{"compound": "Ti4InAl", "space_group": "P-6m2", "method": "r²SCAN", "formation enthalpy [eV per atom]": -0.26}